Computed values

DFT-r2SCAN run on YGe2 in Cmcm, (110) surface, ending in Ge over Ge and Y finished: mean in-plane tensile surface stress = -0.2 N/m
DFT-r2SCAN run on ZrTa2C in Cmmm, (1 0 0)-oriented surface, ZrTa2C-terminated, with ZrTa2C beneath finished: mean in-plane tensile surface stress = 2.0 N/m
DFT-r2SCAN run on MgNi2Sn2 in Pmmn, (0 1 0)-oriented surface, MgNi2Sn2-terminated, with MgNi2Sn2 beneath finished: mean in-plane tensile surface stress = 1.7 N/m
DFT-r2SCAN run on AgPdF5 in Immm, (110) surface, ending in half a plane of F over F and AgPdF2 finished: mean in-plane tensile surface stress = 1.0 N/m
r2SCAN+rVV10 run on TlCrTe2 in P-3m1, (10-11)-oriented surface, terminated by half a plane of Te, with half a plane of Cr, half a plane of Te and Tl beneath finished: mean in-plane tensile surface stress = 0.6 N/m
DFT-r2SCAN run on NiPd2Zn3 in P4/mmm, (1 0 3)-oriented surface, NiPd2Zn3-terminated, with NiPd2Zn3 beneath finished: mean in-plane tensile surface stress = 2.4 N/m
DFT-r2SCAN run on C15 YFe2 in Fd-3m, (111) surface, ending in half a plane of Fe over Y finished: mean in-plane tensile surface stress = 2.4 N/m
DFT-r2SCAN run on Rb2HgO2 in I4/mmm, (0 0 1)-oriented surface, Rb-terminated, with O beneath finished: mean in-plane tensile surface stress = 0.7 N/m
DFT-r2SCAN run on Nb4N5 in I4/m, (1 0 1)-oriented surface, N-terminated, with Nb beneath finished: mean in-plane tensile surface stress = -1.1 N/m
DFT-r2SCAN run on LaMnN2 in Pmmn, (101) surface, ending in La over MnN (remark: The ionisation energy lies outside the usual range, so it may be wrong) finished: mean in-plane tensile surface stress = 2.6 N/m
DFT-r2SCAN run on Ni8Ge in I4/mmm, (3 0 1)-oriented surface, Ni8Ge-terminated, with Ni8Ge beneath finished: mean in-plane tensile surface stress = 2.5 N/m
r2SCAN+U run on SmVO3 in Pnma, (001) surface, ending in 2 O over O (remark: 4f levels left out) finished: mean in-plane tensile surface stress = 1.0 N/m
DFT-r2SCAN run on BaBi2F8 in C2/m, (1 1 0)-oriented surface, F-terminated, with BiF beneath finished: mean in-plane tensile surface stress = -0.5 N/m
DFT-r2SCAN run on BaAu2 in P6/mmm, (10-11) surface, ending in Au over Ba finished: mean in-plane tensile surface stress = 0.4 N/m
DFT-r2SCAN run on ScRh2Al in Fm-3m, (1 1 0)-oriented surface, ScRh2Al-terminated, with ScRh2Al beneath finished: mean in-plane tensile surface stress = 2.8 N/m
DFT-r2SCAN run on C15 LaPt2, (1 1 1)-oriented surface, terminated by half a plane of Pt, with La beneath finished: mean in-plane tensile surface stress = 2.6 N/m
r2SCAN+rVV10 run on Sr2ZnBiP in P2_1/m, (0 0 1)-oriented surface, Sr-terminated, with Bi beneath finished: mean in-plane tensile surface stress = -0.1 N/m
r2SCAN+rVV10 run on K2NaInSb2 in Cmce, (1 3 0)-oriented surface, K-terminated, with Sb, K, NaIn, Sb, K and Sb beneath finished: mean in-plane tensile surface stress = 0.2 N/m
DFT-r2SCAN run on Sc5SiTe4 in I4/m, (0 0 1)-oriented surface, Sc5SiTe4-terminated, with Sc5SiTe4 beneath finished: mean in-plane tensile surface stress = 1.6 N/m
DFT-r2SCAN run on Ta2NbC3 in Immm, (1 0 3)-oriented surface, Ta2NbC3-terminated, with Ta2NbC3 beneath finished: mean in-plane tensile surface stress = 4.6 N/m
DFT-r2SCAN run on CeNiGa6 in P4/mmm, (1 0 2)-oriented surface, Ga-terminated, with 2 Ga beneath finished: mean in-plane tensile surface stress = 1.2 N/m
DFT-r2SCAN run on Ca2NiN2 in I4/mmm, (0 0 1)-oriented surface, Ca-terminated, with N beneath finished: mean in-plane tensile surface stress = 2.3 N/m
DFT-r2SCAN run on Cu2RuO5 in C2/m, (1 0 -1)-oriented surface, O-terminated, with O beneath finished: mean in-plane tensile surface stress = 0.2 N/m
r2SCAN+rVV10 run on Sc5Bi4Te in I4/m, (3 1 0)-oriented surface, Sc5Bi4Te-terminated, with Sc5Bi4Te beneath finished: mean in-plane tensile surface stress = 1.5 N/m
DFT-r2SCAN run on La2Co2Ga2C in C2/m, (1 0 0)-oriented surface, terminated by Ga (out of CoGa), with Co (out of CoGa) and La beneath finished: mean in-plane tensile surface stress = 1.0 N/m
r2SCAN+rVV10 run on In4Te3 in Pnnm, (1 0 0)-oriented surface, In-terminated, with In and InTe3 beneath finished: mean in-plane tensile surface stress = -0.3 N/m
DFT-r2SCAN run on PbTaS2 in P63/mmc, (10-10) surface, ending in Ta over Pb2S4 finished: mean in-plane tensile surface stress = 0.2 N/m
DFT-r2SCAN run on Bi2NiO6 in P42/mnm, (110) surface, ending in O over 2 O finished: mean in-plane tensile surface stress = 1.3 N/m
DFT-r2SCAN run on half-Heusler TmNiBi, (1 1 0)-oriented surface, TmNiBi-terminated, with TmNiBi beneath (remark: 4f levels left out) finished: mean in-plane tensile surface stress = 1.1 N/m
DFT-r2SCAN run on Y6PdZn5 in Immm, (011) surface, ending in half a plane of Pd over Y finished: mean in-plane tensile surface stress = 0.4 N/m
DFT-r2SCAN run on ErZn2 in Imma, (1 0 1)-oriented surface, terminated by 2 Zn, with Er beneath finished: mean in-plane tensile surface stress = 0.9 N/m
DFT-r2SCAN run on RhAs3 in Im-3, (2 1 1)-oriented surface, terminated by half a plane of Rh, with As beneath finished: mean in-plane tensile surface stress = 0.3 N/m